1. gas-phase reaction CuCp2 → CuCp + Cp: PBE0-D3(BJ) shortest Cu–C bond distance to the departing ligand in the reactant 2.054 Å, longest Cu-C bond length to the leaving ligand in the reactant 2.528 Å, total Wiberg-Mayer bond order to the leaving ligand 0.68, Σq_Bader over the atoms of the leaving ligand, reactant state -0.37 e, electronic bond dissociation energy without fragment relaxation 245 kJ/mol
2. formation of O⁺ and CoCl$_2$ by cleavage of the rearranged molecular ion CoOCl$_2$⁺ in the gas phase: ωB97M-V//ωB97X-D3(BJ) (remark: not checked against measurements; unsure, as CCSD(T) disagrees) D(0 K) 4.70 eV
3. monoclinic HfO2 (space group P21/c), interstitial Ru, net spin 2 μB at charge +4 and 1 μB at charge +3: DFT (r2SCAN) (remark: an unsure charge correction; this method missed its lab check) ε(+4/+3) − E$_v$ 0.41 eV, E$_c$ − ε(+4/+3) 4.18 eV
4. (Nb_WV_S) pair in suspended monolayer 2H-WS$_2$: hybrid DFT (HSE06) (remark: the spin is unsure; such sites, shapes and spins missed their lab check) total spin magnetisation (q = +1) 0.0 μ_B
5. gas-phase ion-pair formation e⁻ + BH(NMe3) → B(NMe3)⁺ + H⁻ + e⁻: B2GP-PLYP-D3(BJ)//ωB97X-D3(BJ) (remark: not checked against measurements; a ground state's spin is unsure) thermochemical reaction threshold ΔE(0 K) 8.21 eV
6. gas-phase ion-pair dissociation e⁻ + YH$_3$ → YH$_2$⁺ + H⁻ + e⁻: r²SCAN-D4//ωB97X-D3(BJ) (remark: not checked against measurements) thermochemical reaction threshold ΔE(0 K) 8.48 eV
7. aqueous cleavage of the Si-O bond of C6H18O3Si3 (SMILES C[Si]1(C)O[Si](C)(C)[O:2][Si:1](C)(C)O1, between its mapped atoms) by water, neat H₂O, direct path not via an adduct, 3 added explicit H₂O: ωB97M-V/SMD//B3LYP-D4 (remark: this method missed its lab check; the change with temperature is unreliable) Gibbs energy of activation at 80 °C taken as the largest increase from the reactants or any preceding minimum 153.6 kJ/mol, log10 of the Eyring rate constant per bond (s⁻¹) in pure water at 80 °C -9.8, Gibbs energy of activation at 160 °C taken as the largest increase from the reactants or any preceding minimum 169.9 kJ/mol, log10 of the Eyring rate constant per bond (s⁻¹) in pure water at 160 °C -7.5
8. HfSiO$_4$ glass, reaction Hf-O + HCl → Hf-Cl + H-O of one molecule with one Hf-O bond, at one 1.99 Å bond picked for a low transition state, with the attacked Hf bonded to 5 O, and the leaving O to 1 Si and 1 Hf at an angle of 109° to the bond, at the transition state: r²SCAN+rVV10 (remark: a learned potential made the glass; the attacked bond doesn't fully break) net charge on the attacked Hf by Bader partitioning 2.60 e, Bader effective charge of the departing O atom -1.45 e, Bader charge q of the Cl from the incoming molecule -0.57 e, Bader effective charge of the H atom that undergoes transfer 0.52 e
9. reaction Mo((CH3)3CN)2(N(CH3)2)2* → Mo((CH3)3CN)(N(CH3)2)2* + (CH3)3CN* on Mo(110) precovered with 9.1 O per nm², A = 1.75 nm²: harmonic transition-state theory on RPBE//rev-vdW-DF2 (remark: the layer rearranges into a higher form than its reference, and a lower one may exist; the reactant is unbound in this method, so this means little) log10 k$_{fwd}$ (s⁻¹) at 200 °C 10.0, log10 k$_{fwd}$ (s⁻¹) at 300 °C 10.6, log10 k$_{fwd}$ (s⁻¹) at 400 °C 11.0
10. AlMe2Cl adsorbed on bare NiSi(010), in the setting Pnma, whose b is the shortest axis, molecularly adsorbed at 0.89 per nm²: rev-vdW-DF2 (remark: not checked against measurements; may include a relaxation of the slab itself; the thin slab distorts; the surface is metastable, as it has a lower form; at best metastable, as a reacted form is lower in r2SCAN+rVV10) adsorption energy relative to ½ [AlMe2Cl]2 -0.96 eV
11. H-covered Si(110), reaction Ga(CH3)3(g) + H* → Ga(CH3)2* + CH4(g) (exchange with a surface group; the two bonds swap partners) at a surface Si atom, 1.25 nm² cell: r²SCAN+rVV10 (remark: its k-points omit Γ, so the gap may be too wide) highest occupied level of the slab relative to the vacuum level before the reaction -5.30 eV, position of the initial slab's lowest empty electronic state relative to E$_{vac}$ -3.23 eV, vacuum-referenced highest occupied level of the reacted slab once any volatile product has desorbed -5.09 eV
12. amorphous SiO$_2$ with 4.1 OH per 100 Å² of surface, reaction OH* + PhPO3H2 → C6H6O3P* + H2O (PhPO3H2 = phenylphosphonic acid), supercell area of 1.45 nm²: optB88-vdW//r²SCAN+rVV10 (remark: r2SCAN+rVV10 missed its lab check on barriers; one patch of a glass that a learned potential made; the slab has a lower form) barrier height measured from the adsorbed state 0.91 eV, transition-state energy relative to the separated reactants -0.98 eV
13. amorphous Al$_2$O$_3$ with 7.2 OH per 100 Å² of surface, MoCl5 adsorbed on a full inhibitor layer of butyl(dimethylamino)dimethylsilane (bound by SiMe2(nBu)(NMe2) + H* → SiC6H15* + C2H7N; 2.7 per nm²), less one molecule per cell,, in-plane cell area 1.11 nm², pressure of the gas 10 Pa: transition-state theory on rev-vdW-DF2//r²SCAN+rVV10 (remark: not checked against measurements; one patch of a glass that a learned potential made; the reference layer relaxed to a lower form; the slab has a lower form; with estimated vibrations) base-10 logarithm of the equilibrium fractional coverage of the intact adsorbate at 400 °C, without reactions -7.2
14. vacuum-separated ZrO$_2$ (001) slab containing 6 cation planes and constructed from the tetragonal structure (space group P42/nmc), indexed with a = 3.6 Å, b = 3.6 Å, c = 5.2 Å, coverage of 3 H$_2$O per 26 Å² on each surface: r²SCAN+rVV10 (remark: not checked against measurements; the film left that phase as it relaxed, and what it became depends on the search; some molecules are loosely bound and turn easily; sensitive to the arrangement of H) magnitude of the vacuum potential step across the slab 0.20 eV
15. process e⁻ + Mo(N$_2$) → Mo⁻ + N$_2$ (DEA, gas phase): PBE0-D3(BJ)//ωB97X-D3(BJ) (remark: not checked against measurements) thermochemical reaction threshold ΔE(0 K) -0.33 eV
16. first intermediate formed when H$_2$PO$_4$⁻ cleaves the Si-N bond of Si(NH$_2$)$_2$(OH)-NHSiH$_3$ (a silicon nitride model cluster) in water, 3 further explicit waters, etchant at 1 mol/L, associative path; at this point: adduct: ωB97M-V/SMD//B3LYP-D4 Wiberg bond order between the central Si and the leaving N 0.75, IAO partial charge of the central Si 1.76 e, intrinsic atomic orbital (IAO) charge of the departing nitrogen -1.18 e